| formula | system | functional | remark | ΔE‡ relative to the separated reactants [eV] | reaction barrier from the adsorbed state [eV] | inhibitor-induced shift in transition-state energy (inhibited minus uninhibited surface, each at its best site) [eV] |
|---|---|---|---|---|---|---|
| clean (110) facet of Mo | reaction Mo(cht)(CO)3 → Mo(cht)(CO)2* + CO* (Mo(cht)(CO)3 = tricarbonyl(cycloheptatriene)molybdenum) at a full inhibitor layer of aniline (bound by aniline → C6H6N* + ½ H2; 2.6 per nm²), less one molecule per cell,, A = 1.54 nm² per cell | r²SCAN+rVV10 | not checked against measurements; a spectator ligand has slipped on or left its metal; an unconfirmed saddle | -4.16 | 1.18 | 1.44 |